First-principles data

| crystal | system | method | remark | result |
|---|---|---|---|---|
| CCH2CHC* + O* → CCHCHC* + OH* on Ir(111) | - | harmonic transition-state theory on optB88-vdW//rev-vdW-DF2 | the same calculation in rev-vdW-DF2 missed its lab check on barriers | base-10 logarithm of the per-site forward rate constant in s⁻¹ at 200 °C and unit coverages -1.2; base-10 logarithm of the per-site forward rate constant in s⁻¹ at 300 °C and unit coverages 1.4; base-10 logarithm of the per-site forward rate constant in s⁻¹ at 400 °C and unit coverages 3.2; log10 of the reverse rate coefficient in s⁻¹ per surface site at 300 °C, for unit coverages of the reacting species 2.5 |
| surface reaction CHCCHCCCHCHO_ads → CHCCHCCCHCO_ads + H_ads on single-crystal Ru(10-11) | - | harmonic transition-state theory on r2SCAN+rVV10//rev-vdW-DF2 | the same calculation in rev-vdW-DF2 missed its lab check on barriers | log10 k_f(200 °C) in s⁻¹ 13.0; log10 k_f(300 °C) in s⁻¹ 13.1; log10 k_f(400 °C) in s⁻¹ 13.1; log10 of the reverse rate coefficient in s⁻¹ per surface site at 300 °C, for unit coverages of the reacting species 6.2; log10 γ at 300 °C, γ = reaction probability per gas-surface collision 0.0 |
| surface reaction NH3_ads → NH2_ads + H_ads on single-crystal Mo(321) | - | harmonic transition-state theory on RPBE//rev-vdW-DF2 | - | log10 k_f(200 °C) in s⁻¹ 5.8; log10 k_f(300 °C) in s⁻¹ 6.9; log10 k_f(400 °C) in s⁻¹ 7.6; log10 of the reverse rate coefficient in s⁻¹ per surface site at 300 °C, for unit coverages of the reacting species -4.1; log10 γ at 300 °C, γ = reaction probability per gas-surface collision -2.3 |
| reaction RhCp(CO)2* → Rh(CO)2* + (Cp)* on Rh(111) precovered with 12.7 H per nm² | 1.57 nm² cell | harmonic transition-state theory on rev-vdW-DF2 | this method missed its lab check on clean surfaces' barriers; DFT didn't follow the whole path; may be too fast, as any rise to the separated fragments isn't counted | log10 k_f(200 °C) in s⁻¹ 6.9; log10 k_f(300 °C) in s⁻¹ 8.0; log10 k_f(400 °C) in s⁻¹ 8.7; log10 of the reactive sticking coefficient at 300 °C, neglecting site blocking by the layer 0.0 |
| the reaction HN(CH3)2* → CH3NHCH2* + H* on Ni-terminated δ-Ni2Si(100) (axes b < a < c) | - | harmonic transition-state theory on rev-vdW-DF2 | this method missed its lab check on barriers | log10 k_f(200 °C) in s⁻¹ 2.9; log10 k_f(300 °C) in s⁻¹ 4.5; log10 k_f(400 °C) in s⁻¹ 5.7; log10 of the reverse rate coefficient in s⁻¹ per surface site at 300 °C, for unit coverages of the reacting species 8.6; log10 γ at 300 °C, γ = reaction probability per gas-surface collision -0.2 |
| decomposition of chemisorbed or physisorbed SiHCl3 to surface-bound SiCl3 and H on Ni/Si-terminated NiSi(111) | - | harmonic transition-state theory on RPBE//rev-vdW-DF2 | the reactant is unbound in this method, so this means little | log10 k_f(200 °C) in s⁻¹ 6.6; log10 k_f(300 °C) in s⁻¹ 7.5; log10 k_f(400 °C) in s⁻¹ 8.1 |
| dissociation of adsorbed MoOI3 into MoI3* and O* on Si-terminated t-MoSi2(112) (tetragonal) | - | harmonic transition-state theory on rev-vdW-DF2 | this method missed its lab check on barriers; the saddle has no imaginary mode on a rigid slab; further bonds break past the saddle | log10 k_f(200 °C) in s⁻¹ 11.4; log10 k_f(300 °C) in s⁻¹ 11.6; log10 k_f(400 °C) in s⁻¹ 11.7; log10 of the reverse rate coefficient in s⁻¹ per surface site at 300 °C, for unit coverages of the reacting species 4.5 |